First-principles data

crystal  space group  case  theory  magnetic moment [μB per atom]
CaMnAsH  P4/nmm  -  r2SCAN  0.55
Gd2BiO2  I4/mmm  +1.5% shear strain between [001] and [100]  r2SCAN  2.80
intermetallic Pt<sub>10</sub>CuNi  P2/m  -  PBEsol  0.11
InZnVF<sub>6</sub> (indium zinc vanadium fluoride)  P312  in the ferromagnetic phase  WC  0.22
TiVPtS<sub>6</sub> (titanium vanadium platinum sulfide)  Cm  under biaxial strain of -3% in the (010) plane  r²SCAN+D3(BJ)  0.11
FeAg3F7  Cmmm  +1.8% shear strain between [100] and [001]  LAK  0.36
intermetallic MnAu<sub>5</sub>Al  P4/mmm  -  HSE12  0.00
FeCoNi2  I4/mmm  -1.2% biaxial strain in the (001) plane  AM05  1.39
ScFeC2  Amm2  +1.6% biaxial strain in the (001) plane, other dimensions held  PBEsol  0.24
VMo<sub>2</sub>S<sub>4</sub> (vanadium molybdenum sulfide)  C2/m  -  WC  0.32
intermetallic Fe<sub>4</sub>CoAl<sub>2</sub>  R-3m  -  r2SCAN  1.53
MgVF6  C2/m  -  r2SCAN  0.12